DFT results

TaNb4As5 (space group C2/m, No. 12) by r²SCAN => ΔEf -0.38 eV per atom
MnZn4S5 (space group P3m1, No. 156), P3m1 site ordering, fraction of unlike pairs = 10% by SevenNet-0 (machine-learned potential) => ΔEf -0.75 eV per atom
MgCd2ZnS4 (space group P3m1, No. 156) by r²SCAN => ΔEf -1.03 eV per atom
BaH2 (space group P63/mmc) by PBE+D3(BJ) (remark: doubtful: it includes the strain energy of another functional's geometry) => ΔEf -0.55 eV per atom; vs expt.: BaH2 (Pnma): formation enthalpy -178.7 kJ/mol (single crystal, 298 K)